| compound | symmetry | case | functional | remark | result |
|---|---|---|---|---|---|
| the reaction Ir(EtCp)(cod)* + O* → Ir(EtCp)* + cyclo[CH(O)CH2CH2CHCHCH2CH2CH]* on Ir(111) | - | cod: 1,5-cyclooctadiene | harmonic transition-state theory on rev-vdW-DF2 | this method missed its lab check on barriers; the path may rise further; only an estimate, as no saddle converged | log10 k_fwd (s⁻¹ per site, unit coverages) at 200 °C 9.2; log10 k_fwd (s⁻¹ per site, unit coverages) at 300 °C 9.6; log10 k_fwd (s⁻¹ per site, unit coverages) at 400 °C 9.9; log10 of the reverse reaction rate per site in s⁻¹ at unit coverages and 300 °C -7.3 |
| reaction of SiF3-N(SiH3)2 (Si3N4 cluster model) with two HF in water to break the Si–N bond | - | associative mechanism, 3 additional explicit waters, preformed etchant complex at 1 mol/L | ωB97M-V/SMD//B3LYP-D4 | this method missed its lab check | electronic energy ΔE of the third reaction intermediate (adduct) measured from the separated reactants -100.8 kJ mol⁻¹; electronic energy of the fourth transition state relative to the separated reactants (Si-N breaks and 2 H transfers) -67.6 kJ/mol; electronic energy ΔE of the product complex referenced to the free reactants -142.2 kJ mol⁻¹ |
| gaseous InCl(OEt)⁺ | - | cation of: chloro(ethoxo)indium | ωB97M-V//ωB97X-D3(BJ) | the ion is at best metastable | 2S+1 (ground state) 1 |
| bare (111) face of copper | - | (cyclopentadienyl)tris(dimethylamido)hafnium adsorbed on a full inhibitor layer of butyl(dimethylamino)dimethylsilane (bound by SiMe2(nBu)(NMe2) → SiC8H20N* + ½ H2; 1.3 per nm²), A = 1.48 nm² per cell | rev-vdW-DF2//r2SCAN+rVV10 | not checked against measurements | adsorption energy of the intact molecule, negative when bound -0.79 eV |
| RuAl | Pm-3m | randomly placed Ru atoms on Al sites, 11.8 per 100 lattice sites, or 24% of the Al sites | PBEsol | - | root mean square deviation (RMSD) of atomic positions from the lattice sites 0.11 angstrom; largest principal strain against the perfect crystal at equal volume (in any cell, uncertain by up to 2 points) 0.6 % |
| thermal ALD recipe for IrSi (pulse order: IrCl(CO)3, SiH2Cl2) on IrSi(011) with Si surface termination (b < a < c cell) | - | doses: 10 Pa for 2 s then 100 Pa for 10 s, with 5 s purges | a mean-field microkinetic model on rev-vdW-DF2 (worse than guessing on published processes) | this model missed its lab check; growth from the precursor alone may be false; the model has no sink for the precursor's carbon, so any that stays limits growth; some by-products' volatility is assumed; saturation is unsure, as dense layers rebuild the surface; self-limited growth, off the film's composition | net growth per cycle (GPC) of Ir at 200 °C 0.75 atoms/nm²; net growth per cycle (GPC) of Si at 200 °C 0.00 atoms/nm² |
| an extra La atom in amorphous SiOCN with 11% H | - | charge 0, mean over cells' lowest sites | HSE06 on r2SCAN geometries | not checked against measurements; the glass is a bond-switching model; charge or spin leaves the guest in some cells | formation energy with μ_La set to the energy of an isolated La atom -5.13 eV |
| bare Mo(110) | - | surface Mo atom (bonded to 10 Mo, and to O, C and Cu of the adsorbate; level with the adsorbate-free surface's top heavy atom) beside the adsorbed product of the step Cu(acac)2 → Cu(acac)* + acac*, coverage 0.89 per nm² | r2SCAN on r2SCAN+rVV10 geometries | the product may have lower forms | ground-state Bader charge of Mo 0.37 e; Bader charge of Mo with the core hole (hole charge included) -0.09 e |
| an isolated pair of neutral Be and P atoms | - | lowest electronic state found, relative to the separate atoms | scalar-relativistic Hartree-Fock | not checked against measurements | E_int at R = 1.3 Å 7.527 eV; E_int at R = 1.4 Å 4.803 eV; E_int at R = 1.5 Å 2.753 eV; E_int at R = 1.6 Å 1.235 eV; E_int at R = 1.8 Å -0.503 eV |
| a-InGaZnO (In:Ga:Zn = 1:1:2) | - | O atom (bonded to 1 In and 3 Zn at 1.94 to 2.21 Å), sample 4, generated by quenching, no defect introduced | r2SCAN | such values missed their lab check; a learned potential made the glass | electric quadrupole coupling constant C_Q of the O-17 nucleus 1.60 MHz; EFG asymmetry parameter η 0.53 |
| bilayer of GaSe-type In2SSe (Se-In-In-S from the bottom) on InSe sliding from AbbA BaaB to AbbA CbbC stacking | - | stacking listed bottom to top, anions in uppercase, layers strained to a common in-plane lattice constant | r2SCAN+rVV10 | not checked against measurements | in-plane lattice constant 3.966 angstrom; InSe layer biaxial strain -0.97 %; biaxial strain of the GaSe-type In2SSe (Se-In-In-S from the bottom) layer 0.93 %; magnitude of the electrostatic potential step across a lone GaSe-type In2SSe layer on this lattice 0.169 V; change in the electrostatic potential discontinuity, top-side minus bottom-side vacuum -0.4 mV; half the magnitude of the change in 2D out-of-plane polarization on switching 0.002 pC/m |
| Pt | Fm-3m | adsorbed atomic S on the (111) surface, unreconstructed, with the A step (close-packed, with a square microfacet), on the vicinal (557) surface with terraces 13.6 Å wide, one S per 8.3 Å of step, with S at the step, in an hcp hollow, bonded to 2 Pt of the terrace and 1 Pt of the step's foot | PBEsol | - | Δz above the unrelaxed step-edge atoms -0.58 angstrom; in-plane offset Δx from the unrelaxed step edge in the step-down direction 3.37 angstrom; d_min(S-Pt) 2.24 angstrom |
| perovskite-structured CaZrO3 | - | (110) thin film at a biaxial misfit strain of -2%, Pnma symmetry | r2SCAN+rVV10 | not checked against measurements | strain-induced energy change ΔE from the zero-stress state 22.1 meV per formula unit; mean of the two in-plane principal stresses (tension taken as positive) -3.7 GPa |
| AlH3(N(CH3)3) adsorbed on Al/Ni-terminated NiAl(110) precovered with 6.4 Cl per nm² | - | 0.94 nm² cell | rev-vdW-DF2 | the layer rearranges into a higher form than its reference, and a lower one may exist; the search may have missed a lower arrangement of the layer | shortest interfacial Al–Ni bond, adsorbate Al to surface Ni 2.46 angstrom; shortest adsorbate-surface Al-Al bond length 2.71 angstrom; shortest interfacial H–Ni bond, adsorbate H to surface Ni 1.57 angstrom; shortest interfacial H–Al bond, adsorbate H to surface Al 1.68 angstrom; Al–N bond length in the adsorbate 2.07 angstrom; longest C-N bond length in the adsorbate 1.50 angstrom |
| gas-phase dissociative ionization e⁻ + ZnMeEt → ZnEt⁺ + CH3 + 2 e⁻ | - | - | CCSD(T)//ωB97X-D3(BJ) | not checked against measurements | 0 K thermochemical limit for the reaction 10.12 eV |
| adsorbed layer of CH3O on Al-terminated Al3Ti(110) | - | in-plane cell area 1.4 nm² | r2SCAN+rVV10//rev-vdW-DF2 | not checked against measurements | ΔE_f per adsorbate at θ = 0.7 nm⁻² (ref. CH4(g), H2O(g), H2(g)) -0.23 eV; ΔE_f per adsorbate at θ = 2.9 nm⁻² (ref. CH4(g), H2O(g), H2(g)) -0.33 eV; ΔE_f per adsorbate at θ = 4.3 nm⁻² (ref. CH4(g), H2O(g), H2(g)) -0.28 eV; ΔE_f per adsorbate at θ = 5.7 nm⁻² (ref. CH4(g), H2O(g), H2(g)) -0.25 eV; ΔE_f per adsorbate at θ = 7.1 nm⁻² (ref. CH4(g), H2O(g), H2(g)) -0.21 eV |
| gas-phase addition of CH3OH to RuO4 to form RuO2(OHCH2O)(OH) | - | - | ωB97X-D3(BJ) | - | reaction entropy change ΔS at 298 K and a pressure of 1 bar -139.1 J/(mol K); ZPE contribution to the enthalpy of reaction 10.8 kJ mol⁻¹ |
| iPr-amd adsorbed on Ni/Si-terminated NiSi(010) (axes b < a < c) | - | iPr-amd: N,N'-diisopropylacetamidinate | r2SCAN+rVV10//rev-vdW-DF2 | the same calculation in rev-vdW-DF2 missed its lab check | formation energy referenced to gas-phase CH4, NH3 and H2 5.04 eV |
| cyclo[C(CH2CH3)(SiCl3)CHCHCHCH] on Ru/Si-terminated CsCl-type RuSi(110) | - | - | rev-vdW-DF2 | - | ΔE_ZPE upon adsorption -0.01 eV; net Bader charge of the adsorbate -0.27 e; work function shift on adsorption at 1 adsorbate per 1.7 nm² -0.30 eV; maximum harmonic vibrational wavenumber of the adsorbate 3099 cm-1 |
| free-standing (100) slab of antipolar orthorhombic (Pbca) ZrO2 with 2 cation layers | - | indexed with a = 10.1 Å, b = 5.3 Å, c = 5.1 Å, no adsorbates | r2SCAN+rVV10 | not checked against measurements | mean QTAIM charge of the cations in cation plane 1 from the surface (top and bottom averaged) 2.57 e |
| tetragonal (P42/nmc) Hf0.5Zr0.5O2 with Ca on 3.12% of the cation sites and compensating vacancies on 1.56% of the O sites | - | clamped to the polar phase's (001) plane at 0% biaxial strain, in its own lowest orientation, one quasi-random Zr16Hf15CaO63 cell | r2SCAN+rVV10 | this method missed its lab check | energy relative to the polar o-phase (Pca2_1) film 42.2 meV per formula unit |
| CHCCHCCH adsorbed on Si-terminated PtSi(011) (axes b < a < c) | - | - | RPBE//rev-vdW-DF2 | the same calculation in rev-vdW-DF2 missed its lab check | formation energy relative to CH4(g) and H2(g) 8.15 eV |
| t-phase (P42/nmc) Hf0.5Zr0.5O2 with La and Ti dopants on 12.5% and 6.25% of the cation sites and compensating vacancies on 3.12% of the O sublattice | - | relaxed lattice parameters and positions (zero stress), one Hf13Zr13La4Ti2O62 SQS, no configurational averaging | HSE06 on r2SCAN+rVV10 geometries | the same calculation in r2SCAN+rVV10 missed its lab check; the tetragonal cell is distorted, and is tetragonal only on average | E − E_Pca2_1 -28.1 meV per formula unit |
| non-polar orthorhombic (Pbcn) Hf0.5Zr0.5O2 with S on 3.12% of the anion sites | - | relaxed lattice parameters and positions (zero stress), one Hf16Zr16O62S2 SQS, no configurational averaging | r2SCAN+rVV10 | not checked against measurements | E − E_Pca2_1 52.6 meV per formula unit |